DFT results

## wurtzite BP (P6₃mc, hexagonal), -1% biaxial strain parallel to (0001)
GGA-PBE results
a: 3.166 angstrom
unit cell dimension c: 5.309 angstrom
D_calc: 3.010 g/cm^3
mean nearest-neighbour distance: 1.948 angstrom
shortest P nearest-neighbour distance: 1.948 angstrom
longest P–X distance (X = first-shell neighbor): 1.982 angstrom
observed: unstrained BP (sphalerite, F-43m): density = 2.9 g/cm³ (low-temperature form)

## Pb₃ZrTi₂O₉ (P4mm, tetragonal), +0.8% [001] uniaxial strain
GGA-PBE results
a: 3.909 angstrom
unit cell dimension c: 14.25 angstrom
D_calc: 7.263 g/cm^3
mean nearest-neighbour distance: 2.033 angstrom
shortest Pb nearest-neighbour distance: 2.491 angstrom
longest Pb–X distance (X = first-shell neighbor): 2.513 angstrom